Calculated properties

r2SCAN run on PtRhFeV (Pmmm, no. 47) (remark: doubtful) finished: heat of formation = -0.48 eV atom⁻¹
HSE06 run on GaCu2AsSe4 (I-42m, no. 121) finished: calculated lowest direct bandgap = 1.125 eV
r²SCAN+D4 run on Al5In2As4P3 (R3m, no. 160), ε_biax = +1% in the (0001) plane finished: mean electronic dielectric constant ε_∞ = 8.564, n_∞ (orientational average) = 2.926
r2SCAN run on ordered Ga0.5Al0.5As (P3m1, no. 156), ε_biax = +1% in the (0001) plane finished: cell parameter a = 4.040 Å, c-axis length = 6.564 Å, ρ = 4.413 g/cm^3, average nearest-neighbor distance = 2.467 Å, minimum first-shell coordination distance d_min of Al = 2.466 Å, largest Al–ligand distance in the first coordination shell = 2.471 Å
GFN1-xTB (tight binding) run on In6As5N (P31m, no. 157), ε_biax = +0.5% in the (10-10) plane finished: E_strain = 0.314 meV atom⁻¹, half-trace of the in-plane stress tensor (compression negative) = 0.398 GPa
r2SCAN run on Ga3AlN3P (Cm, no. 8) finished: mean atomic volume = 13.2 Å³ per atom
Stillinger-Weber (force field) run on ordered Cd0.2Zn0.8S (R3m, no. 160), under +5.4% shear between [0001] and [11-20] finished: E_strain = 4.944 meV atom⁻¹, shearing stress = 1.485 GPa
HSE06 run on Mn2OSe (I-42d, no. 122) (remark: not the ground state) finished: heat of formation = -1.38 eV atom⁻¹
r2SCAN run on ordered Ga0.25Al0.75N (C2/m, no. 12), ε_biax = -2% in the (001) plane finished: mean atomic volume = 8.3 Å³ per atom
PET-OMat-S (machine-learned potential) run on Zn10PdNi (C2/m, no. 12) finished: softest optical mode frequency at q = 0 (negative if unstable) = 77.66 cm^-1
PBEsol run on CaTiPt2In (I-4m2) finished: softest optical mode frequency at q = 0 (negative if unstable) = 71.93 cm^-1
vdW-DF-cx run on Cu2Sb-type MnAlGe (P4/nmm), -2% uniaxial strain along [001] finished: DOS near E_F (about ±0.2 eV) = 0.570 states/eV per atom, spin polarisation near the Fermi level = -21.33 %, maximum spin magnetic moment on a single atom = 2.030 μ_B; vs experiment: unstrained MnAlGe (Cu2Sb type, P4/nmm): ordered moment = 1.7 μB (for Mn, M(I) site)
AM05 run on PdCo2Pt (P4mm, no. 99) finished: mean atomic volume = 12.7 Å³ per atom
PBEsol run on Hf4CF3 (Pm-3m, no. 221), with the lattice vectors of Hf4CN3 finished: average nearest-neighbor distance = 2.264 Å, mean bond length between the F site and its 6 nearest neighbours = 2.264 Å
GW (G0W0@r²SCAN) run on GaAl3In2As4P2 (Cm, no. 8), at 3 gigapascals finished: calculated lowest direct bandgap = 1.537 eV
PBEsol run on CdSrAg2Cl6 (R3, no. 146) finished: C33 = 49.96 GPa, C44 = 8.76 GPa, Poisson's ratio from the Hill-averaged bulk and shear moduli = 0.413, polycrystalline longitudinal elastic wave velocity v_l = 3.546 km/s, speed of sound (shear waves, polycrystal) = 1.365 km/s, θ_D from elastic constants = 157.7 K
PBEsol run on delafossite YCuO2 (R-3m), +2.4% biaxial strain in the (0001) plane (remark: doubtful) finished: lattice thermal conductivity at 300 K, averaged over x, y and z = 15.65 W/(m·K), lattice contribution to the c-axis thermal conductivity at 300 K = 18.98 W/(m·K), orientation-averaged phonon thermal conductivity at 300 K for isotopically pure material = 15.85 W/(m·K)
r2SCAN run on Ga2In2AsP3 (P3m1, no. 156), with the lattice vectors of In2Al2AsP3 finished: average nearest-neighbor distance = 2.446 Å, mean bond length between the Ga site and its 4 nearest neighbours = 2.434 Å
vdW-DF-C09 run on InV3 (Pm-3n, no. 223) finished: mean atomic volume = 15.0 Å³ per atom
HSE06 run on W3Ta (Immm, no. 71), biaxially strained by +2% in the (001) plane, cell otherwise fixed finished: DOS near E_F (about ±0.2 eV) = 0.300 states/eV per atom, mean magnitude of the group velocity on the Fermi surface = 8.259 10⁵ m/s, E_strain = 25.89 meV atom⁻¹, half-trace of the in-plane stress tensor (compression negative) = 12.24 GPa
PET-OMat-S (machine-learned potential) run on Pt2Ti (I4/mmm, no. 139) finished: mean atomic volume = 15.8 Å³ per atom
r²SCAN+D3(BJ) run on InS (R-3m, no. 166), ε_biax = -1% in the (0001) plane finished: E_strain = 1.752 meV atom⁻¹, half-trace of the in-plane stress tensor (compression negative) = -1.028 GPa
HSE06 run on Ga2Mg2O5 (R3m, no. 160) (remark: doubtful) finished: orientationally averaged effective hole mass (harmonic average) = 2.463 m0
PET-OMat-S (machine-learned potential) run on CdAg2GeS2Te2 (Fmm2, no. 42) finished: Hill shear modulus = 12.96 GPa, polycrystalline Young's modulus (Hill) = 35.36 GPa, Poisson's ratio from the Hill-averaged bulk and shear moduli = 0.364, polycrystalline longitudinal elastic wave velocity v_l = 3.383 km/s, speed of sound (shear waves, polycrystal) = 1.562 km/s, θ_D from elastic constants = 172.2 K